crystal, space group, system, functional, remark, formation enthalpy [eV]
GaAlNAs, "R3m, #160", "V_As[0] center, 28-atom host supercell, chemical potentials taken from the elemental phases", PBEsol, -, -0.6
ordered W0.125Mo0.875N, "Pmm2, #25", "V_Mo[0] center (site 1 of 5), 32-atom host supercell, chemical potentials taken from the elemental phases", r²SCAN, -, 1.1
ordered BiSbSe0.5Te2.5, -, "Te_Sb[0] center (next to 6 Te) in a sheet, 20-atom host supercell, chemical potentials taken from the elemental phases", PBEsol, -, 1.0
ordered Hf0.75Ti0.25O2, "I-42m, #121", "V_Hf[0] center (4-fold site), 24-atom host supercell, chemical potentials taken from the elemental phases", MACE-MPA-0+D3(BJ) (machine-learned potential), -, 16.6
In, "R-3m, #166", "B_i[0] center, 27-atom host supercell, chemical potentials taken from the elemental phases", PET-OMat-S (machine-learned potential), doubtful, 1.9
ordered Ga0.5Al0.5P0.5Sb0.5, "R3m, #160", "V_P[0] center, 28-atom host supercell, chemical potentials taken from the elemental phases", SevenNet-l3i5 (machine-learned potential), -, 2.1
In2GaP3, "P3m1, #156", "V_Ga[0] center, 24-atom host supercell, chemical potentials taken from the elemental phases", LDA, doubtful: it includes the strain energy of another functional's geometry, 4.1
Be4NiSi, "F-43m, #216", "Be_Si[0] center, 24-atom host supercell, chemical potentials taken from the elemental phases", PBEsol, -, -0.9
ordered Cd0.5Zn0.5S0.75Te0.25, "Pmm2, #25", "V_Cd[0] center (next to 2 S and 2 Te), 32-atom host supercell, chemical potentials taken from the elemental phases", PBE+D3(BJ), doubtful: it includes the strain energy of another functional's geometry, 1.9
MoB2, "P63/mmc, #194", "V_B[0] center (site 2 of 3), 48-site supercell, μ_B at the B-rich limit", LDA, doubtful: it includes the strain energy of another functional's geometry, 0.7
Al6Se5S, Cm, "neutral Se vacancy (site 1 of 5), 36-atom cell, from the pure elements", LDA, doubtful: it includes the strain energy of another functional's geometry, 3.3
ordered Ga0.5Al0.5As, "P1, #1", "V_Ga[0] center (site 1 of 2), 32-atom host supercell, chemical potentials taken from the elemental phases", PBEsol, doubtful, 3.6
stishovite (SiO2), -, "V_Si[0] center, 48-site supercell, μ_O at the O-rich limit", PBE+D3, doubtful: it includes the strain energy of another functional's geometry, 6.0
Cd3SeTe2, "C2, #5", "V_Se[0] center, 24-atom host supercell, chemical potentials taken from the elemental phases", PET-OMat-S (machine-learned potential), -, 2.0
GeBiSb3Te7, "P3m1, #156", "V_Te[0] center (site 2 of 7), 36-atom host supercell, chemical potentials taken from the elemental phases", LDA, doubtful: it includes the strain energy of another functional's geometry, 2.0
ordered CuGa0.5Al0.5O2, "P-3m1, #164", "Cu_Ga[0] center, (0001) biaxial strain ε = -1.2%, 32-atom cell, relative to the pure elements", PBE+D3, doubtful: it includes the strain energy of another functional's geometry, 3.6